Calculated properties

A neutral Te vacancy (5-fold site) in Y2PbTe4 in P-1 (35-atom cell, from the pure elements) was studied in HSE06 (remark: doubtful: it includes the strain energy of another functional's geometry), where its defect formation energy equals 3.05 eV.
The (001) surface of NaH in Fm-3m (14.3 Å film) was studied in LDA, where its electron affinity equals 1.12 eV.
Within GAM, neutral antisite C on the N sublattice (site 2 of 2) in a sheet of zinc tetracyanoborate (19-atom cell) (remark: doubtful) is found to have an ionization energy of 9.64 eV.
The (110) surface of V2CrCo in P4/mmm (8.1 Å film) was studied in N12, where its work function equals 4.31 eV.
Within r²SCAN, ordered Cd0.8Hg0.2Te (010) in Cm (6.9 Å film) is found to have a surface energy of 0.26 J/m2.
The (010) surface of Pd2NiTe2 in Ibam (11.3 Å film) was studied in r²SCAN, where its surface energy equals 0.18 J/m2.
Within optB88-vdW, Hf5TiN5 (100) in C2/m (9.4 Å film) is found to have a density of states within about 0.2 eV of the Fermi level of 0.486 states/eV per atom.
Within optPBE-vdW, CaTaIr in P4/nmm is found to have a density of states within about 0.2 eV of the Fermi level of 0.667 states/eV per atom.
Sr2Cu3O5 (100) in Cmmm (3.9 Å film) was studied in HSE06, where its theoretical band gap equals 0.00 eV.
Within r2SCAN+SOC, LaZnAsN (11-20) in R3m (7.9 Å film) (remark: doubtful: it includes the strain energy of another functional's geometry) is found to have a surface energy of 0.80 J/m2.
ZrCuGa (100) in Pnma (12.9 Å film) was studied in PBEsol, where its density of states within about 0.2 eV of the Fermi level equals 0.854 states/eV per atom.
The (111) surface of Cs2OsCl6 in Fm-3m (11.7 Å film) was studied in LDA, where its net moment equals 0.22 μB/atom.